{"compound": "Ru (ruthenium)", "space_group": "Fm-3m, No. 225", "system": "compressive loading in the [100] direction, uniaxial stress state", "method": "DFT-r2SCAN", "remark": "run without spin, though a magnetic state lies lower at the highest stress; past the first instability in r2SCAN", "smallest eigenvalue ρv² of the acoustic tensor under 10% compressive strain [GPa]": 119.5, "smallest eigenvalue ρv² of the acoustic tensor under 12% compressive strain [GPa]": 83.2, "smallest eigenvalue ρv² of the acoustic tensor under 14% compressive strain [GPa]": 45.6}
{"compound": "KTaO3", "space_group": "Pm-3m", "system": "cubic perovskite structure, in tension along [111], other stresses relaxed", "method": "DFT-r2SCAN", "remark": "run without spin, though a magnetic state lies lower at the highest stress; past the first instability in r2SCAN", "minimum acoustic wave modulus ρv_min² (42.5% strain in tension) [GPa]": -6.1}
{"compound": "Ti2AlN", "space_group": "P63/mmc, No. 194", "system": "MAX phase, shear system (0001)[2-1-10], all other stress components held at zero", "method": "DFT-r2SCAN", "minimum acoustic wave modulus ρv_min² (14% shear strain) [GPa]": 28.0}
{"compound": "Ti2AlC", "space_group": "P63/mmc, No. 194", "system": "MAX-phase structure under uniaxial tensile stress along [0001], lateral and shear stresses relaxed to zero", "method": "DFT-r2SCAN", "minimum acoustic wave modulus ρv_min² (17.5% strain in tension) [GPa]": 34.9}
{"compound": "W5Si3 (pentatungsten trisilicide)", "space_group": "I4/mcm, No. 140", "system": "W5Si3-type, uniaxial tension along [110], other stress components relaxed", "method": "DFT-r2SCAN", "minimum acoustic wave modulus ρv_min² (7.5% strain in tension) [GPa]": 51.0, "minimum acoustic wave modulus ρv_min² (10% strain in tension) [GPa]": 9.8}
{"compound": "Co (cobalt)", "space_group": "P63/mmc, No. 194", "system": "fully relaxed (10-10)[0001] shear deformation", "method": "DFT-PBEsol", "minimum acoustic wave modulus ρv_min² (8.8% shear strain) [GPa]": 34.5}
{"compound": "RuSi (ruthenium monosilicide)", "space_group": "Pm-3m, No. 221", "system": "[100] tensile test at a constant confining pressure of 4 GPa, other stresses relaxed, stress and strain measured from the hydrostatically compressed state", "method": "DFT-r2SCAN", "minimum acoustic wave modulus ρv_min² (7.5% strain in tension) [GPa]": 48.9}
{"compound": "PtAl2 (platinum dialuminide)", "space_group": "Fm-3m, No. 225", "system": "CaF2-type lattice under a superposed triaxial tension of 2 GPa, sheared in the (001) plane in the [110] direction, other stresses relaxed, referenced to the hydrostatic state", "method": "DFT-r2SCAN", "minimum acoustic wave modulus ρv_min² (10.5% shear strain) [GPa]": 6.6}